We ran LDA on Si-doped polar orthorhombic Hf0.5Zr0.5O2 (Pca2₁) with Si on 6.25% of cation sites ((111) thin film under 0% biaxial strain, one quasirandom Hf15Zr15Si2O64 supercell) (remark: not checked against measurements) and found that its tr(ε^S)/3 (static, relative) is 24.7, its low-frequency dielectric constant along the growth direction at constant strain is 25.7, its mean optical dielectric constant is 5.21, its static k value along the long a-axis at fixed strain is 18.9, its ε_22^S (static) is 27.4 and its clamped static relative permittivity along the polar axis c is 27.8. When rutile-structured TiO2 with Al-for-Ti and F-for-O substitutions (1 and 1, respectively, per 8-f.u. supercell) (lowest-energy configuration found, (101) film epitaxially strained to SnO2, space group P1, ideal rutile axes, single domain at 0 K and constant strain) is calculated with r2SCAN+rVV10 with PBEsol's Born charges and ε∞ (remark: this method missed its lab check; for one orientation of the dopants; the cell is polar, so this may be a frozen ferroelectric's response; undoped rutile TiO2 comes out much too soft), the orientationally averaged static dielectric constant is 77.7, the static dielectric constant perpendicular to the film is 91.6, the static dielectric tensor component ε_aa is 59.4, the ε_b(0) is 56.4 and the c-axis static κ is 117. We ran LDA on rutile-structured TiO2 with Al-for-Ti and F-for-O substitutions (1 and 1, respectively, per 8-f.u. supercell) (lowest-energy configuration found, (101) film epitaxially strained to IrO2, space group P1, ideal rutile axes, single domain at 0 K and constant strain) (remark: the same calculation in r2SCAN+rVV10 missed its lab check; for one orientation of the dopants; undoped rutile TiO2 comes out much too soft) and found that its orientationally averaged static dielectric constant is 93.0, its static dielectric constant perpendicular to the film is 97.4, its static dielectric tensor component ε_aa is 94.6, its ε_b(0) is 76.8 and its c-axis static κ is 108. When tetragonal (P42/nmc) Hf0.5Zr0.5O2 with Ge on 6.25% of the cation sites (clamped to the polar phase's (001) plane at 0% biaxial strain, in its own lowest orientation, one quasi-random Hf15Zr15Ge2O64 cell) is calculated with GGA-PBEsol (remark: the same calculation in r2SCAN+rVV10 missed its lab check; the tetragonal cell is distorted, and is tetragonal only on average; functionals disagree widely), the tr(ε^S)/3 (static, relative) is 37.9, the static permittivity normal to the film at fixed strain, with its fourfold axis in the film's plane is 44.2, the smallest principal static relative permittivity, strain-clamped is 19.6, the intermediate principal value of the clamped static dielectric tensor is 37.9 and the largest eigenvalue of the static dielectric tensor at fixed strain is 56.2. We ran r2SCAN+rVV10 on Ti-doped polar orthorhombic Hf0.5Zr0.5O2 (Pca2₁) with Ti on 12.5% of cation sites ((001) thin film under 0% biaxial strain, one quasirandom Hf14Zr14Ti4O64 supercell) (remark: not checked against measurements) and found that its tr(ε^S)/3 (static, relative) is 27.8, its low-frequency dielectric constant along the growth direction at constant strain is 30.4, its mean optical dielectric constant is 5.14, its static k value along the long a-axis at fixed strain is 22.9, its ε_22^S (static) is 30.0 and its clamped static relative permittivity along the polar axis c is 30.4. We ran GGA-PBEsol on P21/c HfO2 co-doped with 3.12% V on the cation sublattice and 1.56% N on the anion sublattice (cell and ions relaxed to zero stress, single Hf31VO63N SQS cell) and found that its tr(ε^S)/3 (static, relative) is 18.9, its smallest principal static relative permittivity, strain-clamped is 15.8, its intermediate principal value of the clamped static dielectric tensor is 20.0 and its largest eigenvalue of the static dielectric tensor at fixed strain is 20.9. We ran GGA-PBEsol on La,Ga-codoped polar orthorhombic (Pca2_1) Hf0.5Zr0.5O2 with La on 3.12% and Ga on 3.12% of the cation sites and compensating vacancies on 1.56% of the O sites (cell and ions relaxed to zero stress, single Hf15Zr15LaGaO63 SQS cell) and found that its tr(ε^S)/3 (static, relative) is 24.6, its static k value along the long a-axis at fixed strain is 22.2, its ε_22^S (static) is 25.9 and its clamped static relative permittivity along the polar axis c is 25.6. We ran GGA-PBEsol on rs-MgO (16-f.u. supercell, 8 Mg replaced with Be) (single stress-free SQS, space group P1, pseudocubic axes a ≤ b ≤ c, single-domain response at 0 K and constant strain) (remark: the same calculation in r2SCAN+rVV10 missed its lab check; the rock-salt cell is probably only metastable; r2SCAN+rVV10 misses the rise in permittivity seen in real (Be,Mg)O films) and found that its orientationally averaged static dielectric constant is 13.7, its static dielectric tensor component ε_aa is 10.5, its ε_b(0) is 17.4 and its c-axis static κ is 13.2.